Q: What does anisotropic Eliashberg theory in PBEsol give for Zr3CdN (space group Pm-3m)?
A: The superconducting transition temperature from anisotropic Eliashberg theory is 0.3 K.

Task: estimate the DFT-r2SCAN result for TlFeO2 (space group I-42d).
Answer: largest principal effective mass of holes 9.93 m_0, splitting between the top two valence bands at the VBM 0.44 eV, smallest splitting between the lowest and next conduction bands near the conduction band minimum 0.27 eV and minimum VB1–VB2 splitting over states near the VBM 0.20 eV